Simulation summary

r2SCAN gives Ag2 S4 Sn1 Ti1 in Pmn2_1, no. 31 a computed V(∂E_g^dir/∂V) of -1.76 eV and a modulus of hydrostatic compression of 36.6 GPa.
r2SCAN+rVV10 predicts that PdPt3S8 in R-3m has a computed V(∂E_g^dir/∂V) of 3.88 eV and a modulus of hydrostatic compression of 33.0 GPa.
r2SCAN+U gives O6 W2 Zn1 in Cc, no. 9 a computed V(∂E_g^dir/∂V) of 4.39 eV, a fractional change in magnetic moment per fractional change in volume of 0.39 and a modulus of hydrostatic compression of 179 GPa.
r2SCAN+rVV10 gives As1 Bi1 Ca1 Mg2 in P3m1, no. 156 a computed V(∂E_g^dir/∂V) of -3.48 eV and a modulus of hydrostatic compression of 46.7 GPa.
r2SCAN predicts that RbNaHfF6 in P-31c has a computed V(∂E_g^dir/∂V) of -1.95 eV and a modulus of hydrostatic compression of 20.7 GPa.
r2SCAN gives Sr3Ga2N4 in Pnna a computed V(∂E_g^dir/∂V) of -4.72 eV and a modulus of hydrostatic compression of 88.5 GPa.
r2SCAN+U predicts that BaV13O18 in P1 has a computed V(∂E_g^dir/∂V) of 1.33 eV, a fractional change in magnetic moment per fractional change in volume of 0.35 and a modulus of hydrostatic compression of 151 GPa.
r2SCAN gives Gd2 O4 Si1 Te1 in Pbcm, no. 57 a computed V(∂E_g^dir/∂V) of -4.38 eV, a fractional change in magnetic moment per fractional change in volume of 0.02 and a modulus of hydrostatic compression of 118 GPa.
r2SCAN predicts that Bi4 Cl1 O8 Ta1 in P4/mmm, no. 123 has a computed V(∂E_g^dir/∂V) of 0.91 eV and a modulus of hydrostatic compression of 86.0 GPa.
r2SCAN+rVV10 predicts that C12H10O16Tb2 in P-1, no. 2 (remark: 4f levels left out) has a computed V(∂E_g^dir/∂V) of 0.16 eV and a modulus of hydrostatic compression of 36.9 GPa.
r2SCAN predicts that Na5 P3 Sn1 in P2_1/c, no. 14 has a computed V(∂E_g^dir/∂V) of -3.03 eV and a modulus of hydrostatic compression of 32.1 GPa.
r2SCAN gives half-Heusler TiIrAs a computed V(∂E_g^dir/∂V) of -8.01 eV and a modulus of hydrostatic compression of 185 GPa.
r2SCAN+rVV10 predicts that C8H7FO3 in C2, no. 5 has a computed V(∂E_g^dir/∂V) of 2.73 eV and a modulus of hydrostatic compression of 15.9 GPa.
r2SCAN predicts that F5 Ga1 Hf1 in C2/c, no. 15 has a computed V(∂E_g^dir/∂V) of -1.87 eV and a modulus of hydrostatic compression of 8.6 GPa.
r2SCAN gives Cr1 Mg2 N4 Ta1 in P2/m, no. 10 a computed V(∂E_g^dir/∂V) of 1.89 eV, a fractional change in magnetic moment per fractional change in volume of 0.41 and a modulus of hydrostatic compression of 213 GPa.
r2SCAN predicts that InAlF6 in R-3 has a computed V(∂E_g^dir/∂V) of -1.93 eV and a modulus of hydrostatic compression of 25.0 GPa.
r2SCAN+rVV10 predicts that C8H6Cl2Cu2N4 in P2_1/c, no. 14 has a computed V(∂E_g^dir/∂V) of 0.59 eV and a modulus of hydrostatic compression of 20.2 GPa.
r2SCAN gives Ca1 La2 O6 Ti1 in R-3, no. 148 a computed V(∂E_g^dir/∂V) of -1.12 eV and a modulus of hydrostatic compression of 128 GPa.
r2SCAN gives F6 Ge1 Mg1 in R-3, no. 148 a computed V(∂E_g^dir/∂V) of -3.21 eV and a modulus of hydrostatic compression of 25.5 GPa.
r2SCAN+rVV10 predicts that alpha-Bi2O2(SeO3) has a computed V(∂E_g^dir/∂V) of 5.69 eV and a modulus of hydrostatic compression of 50.2 GPa.
r2SCAN+rVV10 gives Cs2 Pt1 Sb2 in Cmcm, no. 63 a computed V(∂E_g^dir/∂V) of 2.11 eV and a modulus of hydrostatic compression of 17.8 GPa.
r2SCAN predicts that As1 Ru1 Ta1 in F-43m, no. 216 has a computed V(∂E_g^dir/∂V) of -8.25 eV and a modulus of hydrostatic compression of 207 GPa.
r2SCAN+U predicts that Co1 Ir1 O6 Sr2 in P-1, no. 2 has a computed V(∂E_g^dir/∂V) of 0.25 eV, a fractional change in magnetic moment per fractional change in volume of 0.18 and a modulus of hydrostatic compression of 145 GPa.
r2SCAN predicts that CoC6N6H3 in P-31m, no. 162 has a computed V(∂E_g^dir/∂V) of -3.14 eV and a modulus of hydrostatic compression of 39.5 GPa.